formula, symmetry, method, result
YCuAl, "Pnma, No. 62", r²SCAN, ⟨q_Bader⟩(Y) 1.59 e; ⟨q_Bader⟩(Cu) -1.84 e; ⟨q_Bader⟩(Al) 0.24 e
Ti2V5W5, P3m1, r²SCAN, ⟨q_Bader⟩(Ti) 1.15 e; ⟨q_Bader⟩(V) 0.57 e; ⟨q_Bader⟩(W) -1.03 e
Hf4SnC3, "P63/mmc, No. 194", r²SCAN, ⟨q_Bader⟩(Hf) 1.86 e; ⟨q_Bader⟩(Sn) -0.98 e; ⟨q_Bader⟩(C) -2.15 e
ZrPSe, "Immm, No. 71", r²SCAN, ⟨q_Bader⟩(Zr) 1.86 e; ⟨q_Bader⟩(P) -0.90 e; ⟨q_Bader⟩(Se) -0.96 e
WMo5, "C2/m, No. 12", r²SCAN, ⟨q_Bader⟩(W) -0.19 e; ⟨q_Bader⟩(Mo) 0.04 e
Mn17Si2C4, P21/m, r²SCAN, ⟨q_Bader⟩(Mn) 0.44 e; ⟨q_Bader⟩(Si) -0.73 e; ⟨q_Bader⟩(C) -1.51 e
Li3RhH6, Pnma, r²SCAN, ⟨q_Bader⟩(Li) 0.89 e; ⟨q_Bader⟩(Rh) -0.04 e; ⟨q_Bader⟩(H) -0.44 e
BaZnIn4, "Cmcm, No. 63", r²SCAN, ⟨q_Bader⟩(Ba) 1.16 e; ⟨q_Bader⟩(Zn) -0.29 e; ⟨q_Bader⟩(In) -0.22 e
Ti6VO12, P-1, r²SCAN+U, ⟨q_Bader⟩(Ti) 2.22 e; ⟨q_Bader⟩(V) 1.99 e; ⟨q_Bader⟩(O) -1.28 e
Ni3Ir, "Pmmn, No. 59", r²SCAN, ⟨q_Bader⟩(Ni) 0.17 e; ⟨q_Bader⟩(Ir) -0.51 e
SbOF, "Pnma, No. 62", r²SCAN+rVV10, ⟨q_Bader⟩(Sb) 2.07 e; ⟨q_Bader⟩(O) -1.28 e; ⟨q_Bader⟩(F) -0.79 e
LaNi4B, P6/mmm, r²SCAN, ⟨q_Bader⟩(La) 1.40 e; ⟨q_Bader⟩(Ni) -0.26 e; ⟨q_Bader⟩(B) -0.35 e
Ba2Au3Zn5, "Ibam, No. 72", r²SCAN, ⟨q_Bader⟩(Ba) 1.31 e; ⟨q_Bader⟩(Au) -1.01 e; ⟨q_Bader⟩(Zn) 0.08 e
Pd2GaTe, "P21/c, No. 14", r²SCAN, ⟨q_Bader⟩(Pd) -0.32 e; ⟨q_Bader⟩(Ga) 0.58 e; ⟨q_Bader⟩(Te) 0.07 e
La8Ir3Au3N, R-3m, r²SCAN, ⟨q_Bader⟩(La) 1.46 e; ⟨q_Bader⟩(Ir) -1.92 e; ⟨q_Bader⟩(Au) -1.38 e; ⟨q_Bader⟩(N) -1.80 e
Cu2GeS3, "Cmc21, No. 36", r²SCAN, ⟨q_Bader⟩(Cu) 0.55 e; ⟨q_Bader⟩(Ge) 1.32 e; ⟨q_Bader⟩(S) -0.81 e
BaNiGa, "C2/m, No. 12", r²SCAN+rVV10, ⟨q_Bader⟩(Ba) 1.00 e; ⟨q_Bader⟩(Ni) -0.52 e; ⟨q_Bader⟩(Ga) -0.48 e
CaCu5Si2, "Immm, No. 71", r²SCAN, ⟨q_Bader⟩(Ca) 1.40 e; ⟨q_Bader⟩(Cu) -0.20 e; ⟨q_Bader⟩(Si) -0.19 e
BiSc6S4, "Cmcm, No. 63", r²SCAN, ⟨q_Bader⟩(Bi) -1.83 e; ⟨q_Bader⟩(Sc) 1.44 e; ⟨q_Bader⟩(S) -1.70 e
Y6RuI10, "P-1, No. 2", r²SCAN+rVV10, ⟨q_Bader⟩(Y) 1.70 e; ⟨q_Bader⟩(Ru) -2.97 e; ⟨q_Bader⟩(I) -0.72 e
BaAg4, "Fmmm, No. 69", r²SCAN, ⟨q_Bader⟩(Ba) 1.33 e; ⟨q_Bader⟩(Ag) -0.33 e
Mg30MnFeO32, "Pmmm, No. 47", r²SCAN+U, ⟨q_Bader⟩(Mg) 1.74 e; ⟨q_Bader⟩(Mn) 1.46 e; ⟨q_Bader⟩(Fe) 1.39 e; ⟨q_Bader⟩(O) -1.72 e
C12H18CuN4O4, "P21, No. 4", r²SCAN+rVV10, ⟨q_Bader⟩(N) -1.23 e; ⟨q_Bader⟩(H) 0.23 e; ⟨q_Bader⟩(Cu) 1.08 e; ⟨q_Bader⟩(C) 0.40 e; ⟨q_Bader⟩(O) -1.27 e
Ti2Sn3, "Cmce, No. 64", r²SCAN, ⟨q_Bader⟩(Ti) 0.98 e; ⟨q_Bader⟩(Sn) -0.65 e